First-principles data

We ran r2SCAN on InAlO3 (space group R32) (remark: doubtful: it includes the strain energy of another functional's geometry) and found that its formation energy is -2.52 eV per atom.

We ran LDA on Hf$_2$Zr$_2$TiN$_5$ (space group I4mm, #107) and found that its formation energy is -2.17 eV per atom.

When Co2PtNiSi4 (space group Pm) is calculated with PBE, the formation energy is -0.58 eV per atom.

When Sr2ZrSnO6 (space group Fm-3m) is calculated with PBEsol, the formation energy is -2.86 eV per atom.

When Ga$_4$TeSe$_2$S (space group P3m1, #156) (P3m1 ordering, 12% unlike pairs) is calculated with MACE-MPA-0+D3(BJ) (machine-learned potential), the formation energy is -0.53 eV per atom.

We ran PBE+U on LiNi$_2$P$_2$O$_8$ (space group P2$_1$/c, #14) and found that its formation energy is -2.19 eV per atom.

We ran PET-OMat-S (machine-learned potential) on CuS$_2$ (space group Pnnm, #58) (remark: doubtful: it includes the strain energy of another functional's geometry) and found that its formation energy is -0.10 eV per atom.

We ran SevenNet-0 (machine-learned potential) on Co2PtSi6 (space group P-3m1) and found that its formation energy is -0.48 eV per atom.